First-principles data

(101)-oriented alpha-cristobalite SiO2 with a silanol number of 4.9 OH/nm2 (all single silanols), reaction O-SiH2(NEt2)* + H2 → O-SiH3* + HNEt2 (co-reactant's ligand exchange; following O-H* + SiH2(NEt2)2 → O-SiH2(NEt2)* + HNEt2; the grafted Si is bonded to one O of the surface), simulation cell of area 1.63 nm² | transition-state theory on RPBE//r2SCAN+rVV10 (remark: r2SCAN+rVV10 missed its lab check on barriers; a lower path may exist) | log10 of the rate of crossing the barrier in s⁻¹ (from the gas at 1 Torr, per free site, 100 °C) -23.3 | log10 of the rate of crossing the barrier in s⁻¹ (from the gas at 1 Torr, per free site, 200 °C) -17.5 | log10 of the rate of crossing the barrier in s⁻¹ (from the gas at 1 Torr, per free site, 300 °C) -13.8 | log10 of the rate of crossing the barrier in s⁻¹ (from the gas at 1 Torr, per free site, 400 °C) -11.2